Simulation summary

With r2SCAN meta-GGA, we obtain for Mo2CrRh9 (P4/mmm) a magnitude of e²qQ/h at the Cr site of 1.54 MHz and a maximum chromium nuclear quadrupole resonance (NQR) frequency of 0.772 MHz.